compound	space group	functional	result
TaMnZn	R3̄m, No. 166	DFT-r2SCAN	occupation n_5d per Ta atom 4.3; EF-referenced center of mass of the occupied Ta 5d partial DOS -1.91 eV; occupation n_3d per Mn atom 5.8; EF-referenced center of mass of the occupied Mn 3d partial DOS -2.42 eV; occupation n_3d per Zn atom 9.9; EF-referenced center of mass of the occupied Zn 3d partial DOS -7.48 eV
Cs₂CeHgCl₆	Pmmn, No. 59	r2SCAN+rVV10	occupation n_5p per Cs atom 6.0; DOS-weighted average of E − E_VBM over occupied Cs 5p states -7.66 eV; occupation n_5d per Ce atom 2.0; occupation n_4f per Ce atom 1.0; DOS-weighted average of E − E_VBM over occupied Ce 4f states -1.88 eV; occupation n_5d per Hg atom 10
Co₃Ni₃Si₂	R3m, No. 160	DFT-r2SCAN	occupation n_3d per Co atom 7.9; EF-referenced center of mass of the occupied Co 3d partial DOS -2.73 eV; occupation n_3d per Ni atom 8.8; EF-referenced center of mass of the occupied Ni 3d partial DOS -2.49 eV; occupation n_3p per Si atom 3.2; EF-referenced center of mass of the occupied Si 3p partial DOS -5.07 eV
TaRhPt₂	Amm2, No. 38	DFT-r2SCAN	occupation n_5d per Ta atom 3.8; EF-referenced center of mass of the occupied Ta 5d partial DOS -3.92 eV; occupation n_4d per Rh atom 8.3; EF-referenced center of mass of the occupied Rh 4d partial DOS -3.06 eV; occupation n_5d per Pt atom 8.9; EF-referenced center of mass of the occupied Pt 5d partial DOS -4.37 eV
C₂H₁₆N₄O₁₈P₂U₂	P1̄, No. 2	r2SCAN+rVV10	occupation n_5f per U atom 2.6; DOS-weighted average of E − E_VBM over occupied U 5f states -1.36 eV; occupation n_2p per C atom 2.9; DOS-weighted average of E − E_VBM over occupied C 2p states -4.26 eV; occupation n_3p per P atom 1.4; DOS-weighted average of E − E_VBM over occupied P 3p states -4.98 eV
RaMnSbF	P4/nmm	r2SCAN+rVV10	occupation n_2p per F atom 5.8; DOS-weighted average of E − E_VBM over occupied F 2p states -5.61 eV
AgAu₂Sn₄	C2/m, No. 12	DFT-r2SCAN	occupation n_5p per Sn atom 2.6; EF-referenced center of mass of the occupied Sn 5p partial DOS -3.09 eV
clinopyroxene CaZnGe₂O₆	-	DFT-r2SCAN	occupation n_2p per O atom 5.1; DOS-weighted average of E − E_VBM over occupied O 2p states -2.64 eV